First-principles data

At the r2SCAN+rVV10 level, an unsupported 6-cation-layer slab model of the rutile (P42/mnm) GeO2 (101) surface (2×1 in-plane cell, uptake of 6 H2O per face per 46 Å²) (remark: not checked against measurements; some molecules are loosely bound and turn easily; sensitive to the arrangement of H; the k-mesh can miss a band edge) shows a χ (bulk CBM, two-surface average) of 3.82 eV.
At the one-shot HSE06 on r2SCAN+rVV10 orbitals and geometries level, a free-standing (-201) nanosheet of β-Ga2O3 (C2/m) containing 6 layers of cations (indexed on a 12.2 × 3.0 × 5.8 Å cell, 2×1 supercell, 2 extra O per face bound as peroxide, per 45 Å² cell) (remark: not checked against measurements; the k-mesh can miss a band edge) shows a χ (bulk CBM, two-surface average) of 6.50 eV.
At the r2SCAN+rVV10 level, a free-standing (100) slab of antipolar orthorhombic (Pbca) Hf0.5Zr0.5O2 with 6 cation layers (indices based on a 10.0 × 5.2 × 5.1 Å unit cell, alternating Hf/Zr layers, 1 extra O (peroxo) per 27 Å² on each side) (remark: not checked against measurements; the k-mesh can miss a band edge) shows a χ (bulk CBM, two-surface average) of 3.35 eV.
According to r2SCAN+rVV10, an unsupported 8-cation-layer HfO2 (112) slab cleaved from the tetragonal P42/nmc phase (1 adsorbed H2O per face per 36 Å² surface unit cell, indices based on a 3.6 × 3.6 × 5.2 Å unit cell) (remark: not checked against measurements; it may have no barrier to the lower form; sensitive to the arrangement of H; only metastable; the k-mesh can miss a band edge) has a χ (bulk CBM, two-surface average) of 2.66 eV.
According to HSE06 on r2SCAN+rVV10 geometries, a free-standing slab model of the anatase (I41/amd) TiO2 (101) surface containing 4 cation layers (2×1 surface cell of 39 Å², each face with 1 units of 3 O exchanged for 2 N) (remark: not checked against measurements; the k-mesh can miss a band edge) has a χ (bulk CBM, two-surface average) of 3.79 eV.